RPBE on r²SCAN geometries gives the coherent twin interface on the (10$\bar{1}$2) plane in Hf (space group P6$_{3}$/mmc) (remark: not checked against measurements) a planar fault energy of 402 mJ/m². LDA on r²SCAN geometries predicts that the (10$\bar{1}$0) IDB* in CdS (space group P6$_{3}$mc) (under 3% compressive strain along the plane's normal, counting the work against that constant stress) (remark: not checked against measurements) has a planar fault energy of 150 mJ/m². r²SCAN gives the intrinsic stacking fault on (111) in a random diamond-cubic Si0.833Sn0.167 alloy (without segregation) (remark: this method missed its lab check) an areal fault energy of 44.2 mJ/m². r²SCAN gives the embedded four-layer slab with hexagonal stacking on (111) in Ge (space group Fd$\bar{3}$m) (both faces together) (remark: not checked against measurements) a planar fault energy of 161 mJ/m² and an unrelaxed fault energy of 166 mJ/m². HSE06 on r²SCAN geometries gives the intrinsic stacking fault on (111) in InP (space group F-43m) (with 2×10²⁰ free holes per cm³) (remark: not checked against measurements) a planar fault energy of 17.0 mJ/m². r²SCAN predicts that the intrinsic SF on (111) in BN (space group F$\bar{4}$3m) (under 2% compressive biaxial strain in the plane) (remark: not checked against measurements) has a planar fault energy of 152 mJ/m². LDA on r²SCAN geometries gives the intrinsic SF on (111) in AsIn (space group F$\bar{4}$3m) (under 3% tensile strain along the plane's normal, counting the work against that constant stress) (remark: not checked against measurements) a planar fault energy of 30.6 mJ/m². PBEsol on r²SCAN geometries gives the intrinsic SF on (111) in GaSb (space group F$\bar{4}$3m) (under 2% compressive biaxial strain in the plane) (remark: not checked against measurements) a planar fault energy of 35.1 mJ/m².